Computed values

1. orthorhombic Au3Ga in Imm2, orthorhombic: r2SCAN ε1 at 633 nm -15, ε2 at 633 nm 13
2. monoclinic ordered ZrSe0.5S1.5 in C2/m, monoclinic: r²SCAN+rVV10 dE_g/dP -114 meV/GPa, calculated band gap volume deformation potential 2.88 eV, calculated volume deformation potential of the minimum direct band gap 2.21 eV, bulk modulus (K) 25.3 GPa
3. monoclinic La4AuAsSe2 in P2/m, monoclinic: r²SCAN+rVV10 mean interband ε″ (800–2500 nm) 21
4. ThGaAl in P-6m2: r2SCAN imaginary dielectric function ε2 (interband only) at 0.5 eV 70, imaginary dielectric function ε2 (interband only) at 0.75 eV 46, imaginary dielectric function ε2 (interband only) at 1 eV 35, imaginary dielectric function ε2 (interband only) at 1.25 eV 32, imaginary dielectric function ε2 (interband only) at 1.5 eV 35, imaginary dielectric function ε2 (interband only) at 2 eV 22